With PBEsol+DMFT, we obtain for Ti6ZrN7 [No. 139] a maximum long-time d-shell magnetic moment in the paramagnetic phase of 0.114 μB and a largest unscreened (instantaneous) d-shell local moment of 1.447 μB. Calculations on an Al5CuNi3Ir(110) slab [No. 99] (8.2 Å thick film) with MACE-MPA-0 (machine-learned potential) yield a surface formation energy of 1.4 J/m2.